Calculated properties

| Formula | System | Theory | d<sub>NN</sub>(Al–Se) at q = +1 [angstrom] | Distance of the Al atom from the lattice site, charge +1 [angstrom] |
|---|---|---|---|---|
| B1 lead selenide | aluminum incorporated on the lead sublattice | HSE06 | 2.42 | 0.66 |